{"compound": "w-boron nitride", "method": "PBE0@PBE", "calculated band gap [eV]": 7.24, "experimental value": "BN (phase not stated): band gap 6.0 eV"}
{"compound": "KRbInNaCl6", "space_group": "F-43m", "method": "r2SCANh", "calculated smallest direct gap [eV]": 4.613}
{"compound": "alpha-sodium hydroxide", "space_group": "Cmcm", "system": "+4.5% biaxial (001) strain at constant perpendicular cell length", "method": "DFT (r2SCAN)", "mean electron effective mass [m_e]": 0.53}
{"compound": "CrTiAg2O4", "space_group": "Imma", "method": "PBE+U", "largest spin moment on one atom [μB]": 3.750}
{"compound": "MoTe2 (molybdenum ditelluride)", "system": "sheet, strained -2.4% along both in-plane axes", "method": "PET-OMat-S (machine-learned potential)", "lowest optical phonon at the zone centre (negative if imaginary) [cm⁻¹]": 115.2}
{"compound": "NbPbSr2O6", "space_group": "P4/mmm", "method": "DFT (PBEsol)", "formation energy [eV/atom]": -2.36}
{"compound": "InNaBr4", "space_group": "P3m1", "system": "[11-20] axis strained uniaxially by -1%", "method": "hybrid DFT (HSE06)", "calculated band gap [eV]": 0.46}
{"compound": "B2NP", "space_group": "R3m", "system": "+3% biaxial strain in the (0001) plane", "method": "GFN1-xTB (tight binding)", "lowest optical phonon at the zone centre (negative if imaginary) [cm⁻¹]": 279.4}
{"compound": "Na2GeO3 (sodium germanate)", "space_group": "Cmc21", "method": "DFT (PBEsol)", "longest distance from O to its first shell of neighbours [Å]": 1.836}
{"compound": "AlGa3N3P", "space_group": "P3m1", "method": "DFT (LDA)", "volume [Å³/atom]": 13.0}
{"compound": "ZnCdSSe", "space_group": "P3m1", "system": "(0001)-plane biaxial strain: -2.25%", "method": "DFT (LDA)", "remark": "without LO-TO splitting", "highest zone-center phonon frequency [cm-1]": 297}
{"compound": "GaB3SbN3", "space_group": "R3m", "method": "DFT (PBEsol)", "volume [Å³/atom]": 14.8}
{"compound": "SnHfSr2O6", "space_group": "P4/m", "system": "+2% biaxial (001) strain at constant perpendicular cell length", "method": "MACE-MPA-0+D3(BJ) (machine-learned potential)", "energy relative to the unstrained cell [meV/atom]": 10.97, "mean in-plane stress, positive in tension [GPa]": 6.181}
{"compound": "cubic BaZrO3", "space_group": "Pm-3m", "system": "+1.6% uniaxial strain along [111]", "method": "GW (G0W0 from LDA)", "calculated smallest direct gap [eV]": 5.052, "experimental value": "unstrained BaZrO3 (cubic perovskite, Pm-3m): smallest direct gap 5.3 eV (Gamma-Gamma)"}
{"compound": "LaTaO4 (lanthanum tantalate)", "space_group": "P2/c", "system": "[001] axis strained uniaxially by -1%", "method": "r2SCAN+rVV10", "hole mass (harmonic mean over directions) [m_e]": 1.839, "energy relative to the unstrained cell [meV/atom]": 0.816, "uniaxial stress, positive in tension [GPa]": -1.887}
{"compound": "FeMnY2O6", "space_group": "Fm-3m", "system": "using the La2MnFeO6 cell parameters", "method": "DFT (LDA)", "net magnetic moment [μB/atom]": 0.70}
{"compound": "Al2SbP", "space_group": "Ima2", "method": "PBEsol+D3(BJ)", "remark": "doubtful: it includes the strain energy of another functional's geometry", "energy relative to the R3m order [meV/atom]": -7.923}
{"compound": "AlGaO3", "space_group": "Cm", "system": "[001] axis strained uniaxially by +3%", "method": "rev-vdW-DF2", "mean electron effective mass [m_e]": 0.31}
{"compound": "CdI2 (cadmium iodide)", "system": "sheet, strained -1% along both in-plane axes", "method": "DFT (PBE)", "electron affinity [eV]": 3.89}
{"compound": "NbZrSrKO6", "space_group": "P4/nmm", "system": "(001)-plane biaxial strain: +2.25%", "method": "HSE06@PBE", "calculated band gap [eV]": 2.96}
{"compound": "AlLaCaO4", "space_group": "I4mm", "method": "DFT (PBE)", "volume [Å³/atom]": 12.3}
{"compound": "Li2PbSbBi", "space_group": "P4mm", "method": "DFT (PBEsol)", "formation energy [eV/atom]": -0.11}
{"compound": "TaZr2NbO8", "space_group": "P-4m2", "system": "at 7.5 GPa", "method": "DFT (PBEsol)", "change in volume [%]": -3.407}
{"compound": "TiN (titanium nitride)", "system": "[001] axis strained uniaxially by +1.5%", "method": "GFN1-xTB (tight binding)", "lowest optical phonon at the zone centre (negative if imaginary) [cm⁻¹]": 246.4}
{"compound": "HfW2TaSi4", "space_group": "Pm", "method": "DFT (PBEsol)", "formation energy [eV/atom]": -0.34}
{"compound": "PbGe4Se3Te2", "space_group": "R3m", "system": "+1.2% biaxial strain in the (0001) plane", "method": "DFT (PBEsol)", "hole mass (harmonic mean over directions) [m_e]": 0.124, "energy relative to the unstrained cell [meV/atom]": 1.957, "mean in-plane stress, positive in tension [GPa]": 1.100}
{"compound": "In4AsN3", "space_group": "P-43m", "system": "[111] axis strained uniaxially by +0.75%", "method": "r2SCANh", "remark": "doubtful: the k-mesh, or the interpolation on it, may be too coarse", "calculated smallest direct gap [eV]": 0.244}
{"compound": "Ni2FeMn", "space_group": "Pmmm", "system": "(100)-plane biaxial strain: +1%", "method": "PET-OMat-S (machine-learned potential)", "energy relative to the unstrained cell [meV/atom]": 1.922, "mean in-plane stress, positive in tension [GPa]": 2.655}
{"compound": "TlLaAsCl", "space_group": "R3m", "method": "DFT (PBEsol)", "formation energy [eV/atom]": -1.26}
{"compound": "Ti2CaBaO6", "space_group": "Pm", "system": "under an applied pressure of 4 GPa", "method": "DFT (PBEsol)", "lattice constant a [Å]": 3.870, "lattice constant b [Å]": 5.517, "lattice constant c [Å]": 5.547, "density [g/cm³]": 5.176, "mean distance to the nearest neighbour [Å]": 2.030, "shortest distance from Ti to its first shell of neighbours [Å]": 1.864}
{"compound": "YbMg4Ca", "space_group": "P-6m2", "method": "PET-OMat-S (machine-learned potential)", "elastic constant C44 [GPa]": 18.05}
{"compound": "CuPt-ordered GaInP2", "space_group": "R3m", "method": "DFT (PBEsol)", "volume [Å³/atom]": 22.7}